r²SCAN+rVV10 run on KZnCrTe3 in P21/m, #11 finished: electron density of states mass = 0.34 m_e, effective density of conduction states at 300 K = 5e+18 per cm³, distance to the next conduction band of its spin = 0.33 eV, distance to the conduction bottom of the other spin = 1.05 eV, hole mass = 0.70 m_e, hole density of states mass = 0.86 m_e
r²SCAN+rVV10 run on C13H12O2S2 in P21, #4 finished: electron density of states mass = 11 m_e, effective density of conduction states at 300 K = 9.5e+20 per cm³, distance to the next conduction band = 0.00 eV, hole mass = 6.3 m_e, hole density of states mass = 9.4 m_e, effective density of valence states at 300 K = 7.3e+20 per cm³
r²SCAN+rVV10 run on SrHoInCl6 in P-31c finished: electron density of states mass = 3.3 m_e, effective density of conduction states at 300 K = 1.5e+20 per cm³, distance to the next conduction band = 0.07 eV, hole mass = 1.1 m_e, hole density of states mass = 0.99 m_e, effective density of valence states at 300 K = 2.5e+19 per cm³
r2SCAN run on LaBi3O4Cl4 in Amm2, #38 finished: electron density of states mass = 0.37 m_e, effective density of conduction states at 300 K = 5.6e+18 per cm³, distance to the next conduction band = 1.50 eV, hole mass = 1.9 m_e, hole density of states mass = 3.8 m_e, effective density of valence states at 300 K = 1.9e+20 per cm³